HSE03 run on CaYGaSi (Amm2) finished: computed electronic band gap = 0.00 eV
hybrid DFT (HSE06) run on MgMnO2 (P4/mmm) (remark: not the ground state) finished: volume per atom = 10.2 Å³/atom
DFT (PBEsol) run on BaIrZn3 (I4mm) finished: E_f = -0.14 eV per atom
optB88-vdW run on LaPdP (I41md) finished: volume per atom = 21.6 Å³/atom
DFT (PBEsol) run on La2Pd2PBiO2 (P4mm), at a pressure of 5 GPa (remark: without LO-TO splitting) finished: top zone-centre optical mode = 394 cm^-1
BEEF-vdW run on Sb2CrO2Te3 (I4/mmm) finished: electronic density of states near the Fermi level (within about 0.2 eV) = 0.564 states/eV per atom, electron spin polarization in an energy window around EF = 13.63 %, maximum atom-resolved spin moment = 3.266 μ_B
hybrid DFT (HSE06) run on RhNiAl2 (Fm-3m) finished: electronic density of states near the Fermi level (within about 0.2 eV) = 0.432 states/eV per atom, ⟨vF⟩ = 7.240 10⁵ m/s
r2SCAN+D3(BJ)-ATM run on PtPdSe4 (C2/m), +1.5% equibiaxial strain in (100) finished: electronic density of states near the Fermi level (within about 0.2 eV) = 0.310 states/eV per atom, energy relative to the unstrained structure = 4.726 meV/atom, average in-plane stress (tensile positive) = 2.429 GPa
hybrid DFT (HSE06) run on LaAuCdSb2 (P3m1), lattice fixed to that of LaAuZnSb2 finished: frequency of the lowest Γ-point optical mode (negative values denote imaginary frequencies) = 49.59 cm^-1
PET-OMAD-S (machine-learned potential) run on SnGe3C2 (P3m1) finished: elastic constant C44 = 54.48 GPa, ν (Hill average) = 0.266, HV (empirical estimate) = 8.565 GPa, longitudinal wave speed cL in a polycrystal = 5.458 km s⁻¹, shear sound speed (polycrystalline) = 3.080 km s⁻¹, Debye temperature from elastic constants = 399.1 K
PET-MAD-S 1.6 (machine-learned potential) run on Zr3Ta6BC2 (C2/m) finished: volume per atom = 16.6 Å³/atom
hybrid DFT (HSE06) run on antifluorite Na2O finished: computed electronic band gap = 3.53 eV
DFT (PBEsol) run on Ca3SnF2 (Cmcm), +1.6% biaxial strain in the (001) plane finished: volume per atom = 22.8 Å³/atom
DFT (PBEsol) run on Cd3Zn2Sn (P4/mmm) finished: electronic density of states near the Fermi level (within about 0.4 eV) = 0.340 states/eV per atom, frequency of the highest optical mode at Γ in the computed cell = 137.7 cm^-1
MACE-MPA-0 (machine-learned potential) run on MgCdZnS3 (P3m1), -2.4% equibiaxial strain in (0001) finished: energy relative to the unstrained structure = 9.028 meV/atom, average in-plane stress (tensile positive) = -2.673 GPa
DFT (r2SCAN) run on Na2NiO2 (P-3m1) (remark: without LO-TO splitting) finished: top zone-centre optical mode = 450 cm^-1
DFT (PBEsol) run on ordered Hg0.75Cd0.25S (P-43m) (remark: doubtful) finished: average lattice thermal conductivity at 300 K = 1.215 W/mK, orientation-averaged phonon thermal conductivity at 300 K for isotopically pure material = 1.222 W/mK
DFT (r2SCAN) run on TaSi2 (P4/nmm) finished: E_f = -0.35 eV per atom [observed: TaSi2 (P6222): formation enthalpy -27.9 kcal/mol (298 K)]
hybrid DFT (HSE06) run on ZrTa5C6 (P-3m1) finished: electronic density of states near the Fermi level (within about 0.4 eV) = 0.245 states/eV per atom
hybrid DFT (HSE06) run on Cd3BeSe4 (R3m) finished: computed electronic band gap = 1.79 eV
DFT (r2SCAN) run on Al2NP (R3m) finished: E_f = -0.83 eV per atom
DFT (LDA) run on MgZrAuAg (F-43m) finished: computed electronic band gap = 0.00 eV
Stillinger-Weber (force field) run on ordered CdS0.5Se0.5 (Pmm2) finished: volume per atom = 26.2 Å³/atom
BLYP run on Cs3BrI2 (P-3m1) finished: volume per atom = 59.4 Å³/atom